Simulation summary

Q: What does LAK + Boltzmann transport give for Si-terminated C54 TiSi2(010) with a flat, clean surface (cut with its top layer 0.62 Å above the next (Si) layer, primitive surface cell, with a the shortest axis and c the longest) (remark: the same calculation in r2SCAN missed its lab check on pure metals)?
A: The diffuse scattering fraction 1 - p (0 for specular scattering) is 0.182, the surface-scattering contribution to the resistivity–thickness product per surface, thick-film limit, averaged over current directions is 3.53 μΩ cm nm, the surface-scattering contribution to the resistivity–thickness product per surface, thick-film limit, current along [100] is 1.55 μΩ cm nm, the surface-scattering contribution to the resistivity–thickness product per surface, thick-film limit, current along [001] is 5.52 μΩ cm nm, the pre-relaxation diffuseness 1 - p of electron scattering (0 if perfectly specular) is 0.140 and the Δρ·d per surface, thick-film limit, p = 0 is 19.37 μΩ cm nm.

Task: estimate the r²SCAN result for a Zn atom (bonded to 4 O; 2.41 Å from the defect) at an O vacancy holding two H (charge +2; as one H on metal and a hydroxyl; the missing O was bonded to 2 In and 1 Ga; nearest metals Ga at 1.7 Å, In at 2.1 Å, Zn at 3.2 Å, In at 3.3 Å and Zn at 3.4 Å) in amorphous In-Ga-Zn oxide (In:Ga:Zn = 5:1:6) (remark: not checked against measurements; a learned potential made the glass; without the cell's charged background, about 0.2 eV higher per unit of positive charge; with the core hole its sign may differ).
Answer: Zn 1s binding energy shift without final-state effects, relative to the Zn average in the defect-free film 0.14 eV and defect-induced initial-state shift in the Zn 1s binding energy of the same atom 0.02 eV

Q: What does r2SCAN with semicore states give for a Ga atom (bonded to 4 O at 1.79 to 1.88 Å) in amorphous In-Ga-Zn oxide (In:Ga:Zn = 1:3:6) (defect-free, quenched sample 2) (remark: such values missed their lab check; a learned potential made the glass; the sign means little, as η is near 1)?
A: The nuclear quadrupole coupling constant C_Q of ⁷¹Ga is -14.4 MHz.

Task: estimate the r2SCAN+rVV10 result for Nb adatom on free-standing graphene with a 21.8° tilt grain boundary of pentagon-heptagon pairs (remark: not checked against measurements).
Answer: through-sheet diffusion barrier from where the atom lands 4.25 eV

Task: estimate the binary-encounter-Bethe (BEB) theory on Hartree-Fock orbitals with an ωB97M-V threshold result for gaseous WCl4(OH) (name: tetrachloro(hydroxo)tungsten) (remark: not checked against measurements; Hartree-Fock's electronic state may differ from DFT's).
Answer: maximum total electron-impact ionization cross section 17.2 Å² and electron impact energy at maximum σ_ion 76 eV

Task: estimate the r²SCAN result for cobalt incorporated on the ruthenium sublattice in B2 RuAl (Pm-3m, #221) (remark: not checked against measurements).
Answer: isotropic elastic dipole (positive for lattice expansion) -4.0 eV

Task: estimate the scalar-relativistic r2SCAN result for an isolated pair of neutral Si and Ni atoms (lowest electronic state found, the interaction energy over the bare nuclei's repulsion) (remark: not checked against measurements).
Answer: Coulomb screening factor for atoms 1.8 Å apart -0.000840

Task: estimate the PBEsol + Landauer transport result for Ag substituting for Al at the (101)[010] symmetric tilt grain boundary in θ-CuAl2 (4.34 at/nm² of solute) (remark: the same calculation in r2SCAN missed its lab check on pure metals' clean boundaries; a lower structure of the clean boundary exists; may not be converged).
Answer: additional specific resistance due to the solute -0.005 fΩ m², RA product 0.633 fΩ m², 1 − T̄ (T̄ = mean electron transmission probability) 39.0 % and ballistic Landauer conductance per unit area 0.6166 ×10¹⁵ S/m²

Q: What does r2SCAN+rVV10//rev-vdW-DF2 give for CHNH(ads) → CH(ads) + NH(ads) on mixed-terminated (N/Ti) TiN(100) (remark: not checked against measurements)?
A: The reaction energy relative to isolated adsorbed species, without coadsorbate interactions is 1.07 eV.

Q: What does rev-vdW-DF2//r2SCAN+rVV10 give for the etch step (*Si)2SiH2 + H(g) → (*Si)SiH3 + *Si• (H• breaking the Si-Si back bond; once the site has reacted with 1 H2) on H-terminated Si(111) with one H per top-layer Si atom (in-plane supercell area: 1.15 nm2) (remark: not checked against measurements)?
A: The energy of reaction, separated reactants to product is -1.36 eV.

Task: estimate the LAK ΔSCF on r2SCAN geometries result for a Ga atom (neighbours O at 1.83, 1.87, 1.88 and 1.92 Å; nearest metal Ga at 2.73 Å; 2.25 Å from the defect) at an O vacancy (charge +2; the missing O was bonded to 2 Ga and 1 Zn; nearest metals Zn at 2.0 Å, Ga at 2.2 Å, Ga at 2.3 Å, Ga at 2.5 Å and Ga at 3.3 Å) in amorphous 2:1:1 indium-gallium-zinc oxide (remark: not checked against measurements; a learned potential made the glass; without the cell's charged background, about 0.2 eV higher per unit of positive charge).
Answer: Ga 2p BE shift vs. mean Ga BE of the defect-free film 0.96 eV

Q: What does r²SCAN give for Mg at the Σ9 (114)[1-10] symmetric tilt grain boundary in bcc Mo (1.19 at/nm² of solute) (remark: this method missed its lab check)?
A: The lowest segregation energy E_seg,min with respect to the most stable solute site in bulk Mo (negative if bound) is -1.10 eV.

Q: What does ωB97M-V/C-PCM//B3LYP-D4 give for the aqueous cleavage of the Si-O bond of Si(OPO(OH)2)(OSiH3)2-OSiH3 (a cluster model of SiO2) by HF (3 extra explicit H2O, [etchant] = 1 M, associative pathway) (remark: this method missed its lab check)?
A: The Gibbs free energy of the product complex relative to the separated reactants at 25 °C is -10.1 kJ/mol.

Task: estimate the rev-vdW-DF2 result for a bilayer van der Waals heterostructure of WS2 on MoS2 with parallel alignment and AbA BcB stacking order (sites labeled bottom to top, uppercase for anions, layers strained to the same lattice parameter, carriers induced equally by top and bottom gates, Fermi-Dirac occupations at 300 K, frozen geometry) (remark: not checked against measurements; rough if the carriers fill a light pocket).
Answer: EF − E_VBM at a hole doping of 3×10¹³ cm⁻² -67 meV, EF − E_VBM at a hole doping of 1×10¹³ cm⁻² -8 meV, EF − E_VBM at a hole doping of 0.3×10¹³ cm⁻² 32 meV, EF − E_CBM at an electron doping of 0.3×10¹³ cm⁻² -35 meV, EF − E_CBM at an electron doping of 1×10¹³ cm⁻² -3 meV and EF − E_CBM at an electron doping of 3×10¹³ cm⁻² 15 meV

Q: What does r²SCAN give for F_O in amorphous In-Ga-Zn-O (In:Ga:Zn = 2:2:1) (fluorine incorporated as fluoride, binding gallium at 1.86 Å and two indium atoms at 2.28 and 2.37 Å, defect charge +1) (remark: a learned potential made the glass)?
A: The highest harmonic vibrational frequency of the defect atoms (host fixed) is 489 cm⁻¹ and the Bader charge of that F is -0.79 e.

Task: estimate the r²SCAN result for an O atom (bonded to 2 In and 1 Ga; 3.99 Å from the defect) at an O vacancy (charge +2; the missing O was bonded to 2 In and 2 Zn; nearest metals In at 2.0 Å, Zn at 2.5 Å, In at 2.6 Å, Zn at 3.1 Å and Zn at 3.3 Å) in reduced-density amorphous InGaZnO4 (ρ = 5.53 g cm⁻³) (remark: such values missed their lab check; a learned potential made the glass; includes a lasting rearrangement of the glass).
Answer: ¹⁷O quadrupole coupling constant (C_Q) 5.98 MHz and electric-field-gradient (EFG) asymmetry η 0.47

Q: What does PW6B95-D3(BJ)//ωB97X-D3(BJ) give for the gas-phase ligand exchange Ru(CH3)Cp(CO)2 + SiH2Cl2 → RuCpCl(CO)2 + SiH2ClCH3 (remark: not checked against measurements; part of the path wasn't followed, so the barrier may be higher)?
A: The ΔH‡(298 K) relative to separated reactants on the singlet surface is 122.6 kJ/mol.

Q: What does HSE give for barium incorporated on the tin sublattice in cassiterite (SnO2) (remark: the host's gap may be too narrow)?
A: The transition level (0/2+) above Ev is 0.68 eV, the transition level (0/2+) below Ec is 2.18 eV, the acceptor ionization energy (-/0) is 1.00 eV, the acceptor level (-/0) below Ec is 1.86 eV, the double acceptor level (2-/-) above Ev is 1.54 eV and the double acceptor level (2-/-) below Ec is 1.33 eV.

Q: What does ωB97M-V//ωB97X-D3(BJ) give for the gas-phase dissociative ionization e⁻ + MoCl(NCMe) → Mo(NCMe) + Cl⁺ + 2 e⁻ (NCMe: acetonitrile) (remark: not checked against measurements; a ground state's spin is unsure)?
A: The thermochemical reaction threshold ΔE(0 K) is 17.57 eV.

Task: estimate the LAK on r2SCAN geometries result for an In atom (bonded to 5 O; 3.54 Å from the defect) at interstitial H (charge -1; as a hydroxyl; nearest metals Zn at 2.4 Å, Zn at 2.4 Å, Zn at 2.5 Å, In at 2.8 Å and In at 2.9 Å) in amorphous 3:1:2 indium-gallium-zinc oxide (remark: such values missed their lab check, which had only other elements; a learned potential made the glass; metals trap two of the electrons, and in HSE06 such forms are almost never as stable as charge +1).
Answer: C_Q(¹¹⁵In) 396 MHz

Q: What does rev-vdW-DF2//r2SCAN+rVV10 give for the reaction [C2H3O2]* + MoO2Br2 → Br* + [C2H3O2]MoO2Br* at a full inhibitor layer of acetic acid (bound by AcOH + OH* → C2H3O2* + H2O; 5.4 per nm²) on a-Al2O3 with an OH site density of 7.2 sites/nm² (1.11 nm² periodic slab model) (remark: not checked against measurements; a chelated product may be lower; includes a rearrangement of the surface; one patch of a glass that a learned potential made; other bonds change too; the reference layer relaxed to a lower form; the slab has a lower form)?
A: The ΔEr for forming the adsorbed products from the non-interacting reactants is 0.49 eV.

Q: What does r2SCAN+rVV10 give for the reaction In-O + HF → In-F + H-O of one molecule with one In-O bond in vitreous In2O3 (at one 2.24 Å bond picked for a low transition state, with the attacked In bonded to 5 O, and the leaving O to 4 In at angles of 97°, 101° and 135° to the bond, before the molecule comes) (remark: a learned potential made the glass)?
A: The Bader charge on the attacked In atom is 1.89 e and the q_Bader(leaving O) is -1.28 e.

Q: What does HISS give for an O vacancy with added S near the interface of amorphous Al2O3 on amorphous InGaZnO4 (6.4 Å into the amorphous InGaZnO4 from interface 1) (remark: one site in one model; its depth differs with its charge; not checked against measurements)?
A: The binding energy with respect to atomic S (positive = exothermic binding), q = +1 → +1 is 2.09 eV.

Q: What does HSE give for a single Pt atom adsorbed on suspended single-layer black phosphorus (remark: the carrier is lower when delocalised; such values missed their lab check)?
A: The acceptor ionization energy (-/0) is 1.99 eV, the acceptor level (-/0) below Ec is -0.40 eV and the CTL (0/-1) w.r.t. vacuum is -3.46 eV.